Calculated properties

DFT-HSE06 gives the Cs$_2$PdS$_2$ (010) surface in Immm, No. 71 (14.7 Å film) an ionization potential of 4.29 eV.

DFT-PBEsol gives a substitutional As impurity at the C site (As$_{\mathrm{C}}$) in a sheet of CoC$_4$N$_2$H$_4$Cl$_2$ (1 in 8) a net spin magnetization integrated over the cell of 1 Bohr magnetons and a highest spin moment of any atom of 1.004 Bohr magnetons.

DFT-HSE06 gives the (001) surface of ZrPtSi2 in Cmcm (9.8 Å film) a computed energy gap of 0.00 eV.

MS1 gives Na$_3$Sr$_3$La$_3$O$_2$F$_{16}$ in P1, No. 1 (middle pair) a net spin magnetization integrated over the cell of 2 Bohr magnetons and a highest spin moment of any atom of 0.732 Bohr magnetons.

DFT (LDA) predicts that the (100) surface of FeCo3 in I4/mmm (8.7 Å film) has a DOS near E$_F$ (about ±0.2 eV) of 1.369 states/eV per atom, a degree of spin polarisation around E$_F$ of -49.41 % and a highest spin moment of any atom of 2.671 Bohr magnetons.

MS2 gives neutral antisite Ni on the Pd sublattice (Ni$_{\mathrm{Pd}}$) in SrPdNiSb$_2$ in P4/nmm, No. 129 (30-atom cell, from the pure elements) (remark: doubtful: it includes the strain energy of another functional's geometry) a defect formation energy of 0.69 eV.

DFT-r2SCAN gives the YWN$_3$ (001) surface in C2/c, No. 15 (8.7 Å film) an electron affinity (EA) of 3.82 eV.

DFT-r2SCAN predicts that a substitutional Ga impurity at the Sb site (Ga$_{\mathrm{Sb}}$) in Au$_2$Sb in P6$_3$/mmc, No. 194 (1 in 8) has a substitution energy E$_{sub}$ of -0.34 eV.

DFT-HSE06 gives a substitutional Si impurity at the Ga site (Si$_{\mathrm{Ga}}$) (site 1 of 2) in InGaAlP$_3$ in Pm, No. 6 (1 in 4) (remark: doubtful: it includes the strain energy of another functional's geometry) a substitution energy E$_{sub}$ of 1.79 eV.

DFT-r2SCAN predicts that the neutral O vacancy (V$_{\mathrm{O}}$) (next to 1 Fe and 1 Ta) in Pb$_2$FeTaO$_6$ in Amm2, No. 38 (30-atom cell, from the pure elements) (remark: not the ground state; doubtful: the run may have ended in a false, metastable or unconverged electronic or spin state) has a defect formation energy of 4.43 eV.

HSE06+D3 predicts that WSTe in Pmma, No. 51 has an a of 13.62 Å, a b lattice parameter of 3.320 Å, a lattice constant c of 5.694 Å, a density of 8.861 g/cm3, a mean distance to the closest neighbouring atom of 2.490 Å and a mean interlayer distance of 6.811 Å.

DFT-PBEsol predicts that the V$_3$Co$_7$ (100) surface in C2/m, No. 12 (12.4 Å film) (remark: doubtful) has a surface energy per unit area of 3.00 J m⁻².

PET-OMat-S (machine-learned potential) gives the Ni$_2$CuAl$_4$ (11$\bar{2}$0) surface in R3m, No. 160 (6.9 Å film) a surface energy per unit area of 1.33 J m⁻².

DFT-HSE06 predicts that neutral antisite Te on the Nb sublattice (Te$_{\mathrm{Nb}}$) (next to 3 Nb, 1 Se and 5 Te) in Nb$_4$GaTe$_6$Se$_2$ in Imm2, No. 44 (26-atom cell, from the pure elements) (remark: doubtful: it includes the strain energy of another functional's geometry) has a defect formation energy of 2.69 eV.

DFT-HSE06 predicts that a neutral Na vacancy (site 1 of 3) in Na3HgF6 in R3 (30-atom cell) (remark: doubtful: the average over energy may be far from the value at the Fermi level itself, and can even change the other way) has a DOS near E$_F$ (about ±0.4 eV) of 0.547 states/eV per atom.

WC predicts that a slab cut parallel to the (001) plane of MnSi$_2$ (about 15 Å thick, with Au for the outermost Si) has a work function Φ of 4.76 eV.